Simulation summary

- VP₄ (vanadium tetraphosphide) in C2/c, No. 15, +1.5% isotropic strain within the (100) plane: r2SCAN longest V–neighbour distance in the first coordination sphere 2.441 angstrom, strain perpendicular to the (100) plane -0.696 %